crystal  space group  case  theory  maximum long-time d-shell magnetic moment in the paramagnetic phase [μB]  maximum instantaneous local moment of a d shell [μB]  effective mass enhancement
tetragonal Cr$_{2}$ScSi$_{2}$  I4/mmm  lattice fixed to that of SmCr$_{2}$Si$_{2}$  PBEsol+DMFT  1.281  2.363  2.365
Ru3Co4Ga  P4/mmm  on the lattice of Fe3Co4Ga  PBEsol+DMFT  0.709  1.565  1.979